Simulation summary

At the r2SCAN level, Nb<sub>2</sub>RuO<sub>6</sub> [I4/mmm] shows a formation enthalpy of -2.09 eV/atom.